At the DFT-PBEsol level, the (11$\bar{2}$0) facet of In$_3$AsSb$_2$ (P$\bar{3}$m1, #164) (8.2 Å film) shows a surface energy of 0.54 J/m². According to PET-MAD-S 1.6 (machine-learned potential), the (100) facet of CoNbO$_4$ (C2/m, #12) (11.5 Å film) (remark: doubtful: the cells may differ in a second way, such as a distortion that only some of them made, so their differences needn't come from the stated change) has a surface energy of 1.59 J/m². According to MACE-MPA-0 (machine-learned potential), the (11$\bar{2}$0) facet of In$_2$AlAs$_3$ (P3m1, #156) (6.4 Å film) has a surface energy of 0.50 J/m². According to r²SCAN+SOC, the (110) surface of SrCu2Sb2 (P4/nmm) (4.5 Å film) (remark: doubtful: it includes the strain energy of another functional's geometry) has a surface energy of 0.58 J/m².